CuC2N3H2 (P-1) | r2SCAN+rVV10 | elongation of the equilibrium shape 1.02 | flatness of the equilibrium shape 2.74 | share of the equilibrium shape on its main form of face 47 % | mean surface energy of the equilibrium shape 0.32 J/m² | formation energy of a 5 nm particle 0.093 eV per atom | sphericity of the equilibrium shape 0.79